DFT results

We ran HSE06 hybrid DFT on the (10-10) surface of Fe4Co (space group P-3m1) (6.3 Å film) and found that its magnetic moment is 2.7 μB/atom.
We ran DFT (PBEsol) on a tetragonal CrCu₈(1 0 0) slab (space group I4/mmm) (slab thickness = 7.6 Å) and found that its magnetic moment is 0.4 μB/atom.
When an orthorhombic ordered Hf₀.₅Ti₀.₅VO₄(1 0 0) slab (space group Cmmm) (slab thickness = 9.7 Å) is calculated with BEEF-vdW, the magnetic moment is 0.2 μB/atom.
We ran WC on orthorhombic Ni₅Ge (space group Cmmm) and found that its magnetic moment is 0.1 μB/atom.
When ThCr2Si2-type NpFe₂Ge₂ is calculated with DFT-LDA, the magnetic moment is 0.6 μB/atom.
We ran DFT (PBEsol) on an orthorhombic Co₂Pt₆Ni(0 1 0) slab (space group Fmmm) (slab thickness = 22.5 Å) and found that its magnetic moment is 0.8 μB/atom.
When the (010) surface of TiTaO4 (space group P2/c) (5.6 Å film) is calculated with r2SCAN meta-GGA, the magnetic moment is 0.2 μB/atom.
When a monoclinic Na₂Li₂IrO₄(0 0 1) slab (space group C2/m) (slab thickness = 18.0 Å) is calculated with r2SCAN meta-GGA, the magnetic moment is 0.1 μB/atom.
We ran r2SCAN meta-GGA on trigonal FeCo₆Pd (space group P3m1) and found that its magnetic moment is 1.8 μB/atom.
When the (100) surface of Co3Ga (space group I4/mmm) (7.2 Å film) is calculated with MGGAC, the magnetic moment is 1.3 μB/atom.
When tetragonal CoPtCu (space group P4mm) is calculated with r2SCAN meta-GGA, the magnetic moment is 0.7 μB/atom.
When the (110) surface of Nb5Cr4Fe (space group P4/mmm) (8.6 Å film) is calculated with r²SCAN+rVV10, the magnetic moment is 0.7 μB/atom.
We ran HSE06 hybrid DFT on an orthorhombic CoPt₃(1 1 0) slab (space group Pmmm) (slab thickness = 4.4 Å) and found that its magnetic moment is 0.9 μB/atom.
We ran HSE06 hybrid DFT on the (101) surface of Fe2Pt5Ni3 (space group P4/mmm) (10.6 Å film) and found that its magnetic moment is 1.2 μB/atom.
When an orthorhombic NaCoF₃(1 0 0) slab (space group Pnma) (slab thickness = 5.6 Å) is calculated with HSE06 hybrid DFT (remark: not the ground state), the magnetic moment is 0.6 μB/atom.
We ran DFT-LDA on an orthorhombic MoBiO₄(0 1 0) slab (space group Pnc2) (slab thickness = 5.4 Å) and found that its magnetic moment is 0.0 μB/atom.
We ran SOGGA11 on tetragonal ScCoPt₂ (space group P4/mmm) and found that its magnetic moment is 0.4 μB/atom.
We ran MS-PBEl on monoclinic KV₂Br₃Cl₃ (space group Cm) and found that its magnetic moment is 0.6 μB/atom.
When an orthorhombic PrIrGe(0 1 0) slab (space group Pnma) (slab thickness = 4.4 Å) is calculated with DFT (PBEsol), the magnetic moment is 0.8 μB/atom.
When the (11-20) surface of Ru2CoCu (space group P-6m2) (6.5 Å film) is calculated with DFT-LDA, the magnetic moment is 0.4 μB/atom.
When a (001)-oriented film of MgY₂Se₃ (thickness ≈ 9 Å, indices referred to the ordered cell, Dy substituted for the outermost Y) is calculated with PBEsol+SOC, the magnetic moment is 1.4 μB/atom.
We ran HISS on a hexagonal MnNi₃(0001) slab (space group P6₃/mmc) (slab thickness = 4.0 Å) and found that its magnetic moment is 1.8 μB/atom.
When a monoclinic Mn₃Co₂(0 0 1) slab (space group C2/c) (slab thickness = 5.8 Å) is calculated with optPBE-vdW (remark: doubtful), the magnetic moment is 1.4 μB/atom.
When tetragonal CoPd₂Al₃ (space group P4/mmm) is calculated with HSE06 hybrid DFT, the magnetic moment is 0.2 μB/atom.
When monoclinic RhCo₃Ni₂ (space group Pm) is calculated with r2SCAN meta-GGA, the magnetic moment is 1.3 μB/atom.
We ran DFT (PBEsol) on a cubic Mn₂FeGa(1 1 0) slab (space group Fm3̄m) (slab thickness = 4.1 Å) and found that its magnetic moment is 2.1 μB/atom.
When a monoclinic NaNiO₂(1 0 0) slab (slab thickness = 7.5 Å) is calculated with DFT-LDA, the magnetic moment is 0.3 μB/atom.
When a freestanding sheet of hexagonal NiCl₂ (space group P6₃mc) (1L) is calculated with TASK, the magnetic moment is 0.7 μB/atom.
We ran TASK on a tetragonal BaCrS₂(1 0 0) slab (space group P4/nmm) (slab thickness = 11.4 Å) and found that its magnetic moment is 1.0 μB/atom.
We ran r2SCAN meta-GGA on a rhombohedral Fe₃Ga₂(101̄1) slab (space group R3̄m) (slab thickness = 12.5 Å) and found that its magnetic moment is 1.4 μB/atom.
When orthorhombic Mn₂Fe₄GeGa (space group Amm2) is calculated with r2SCAN meta-GGA, the magnetic moment is 1.8 μB/atom.
When a sheet of MnAsSe4 (space group C2/m) (2 layers) is calculated with DFT-LDA, the magnetic moment is 0.4 μB/atom.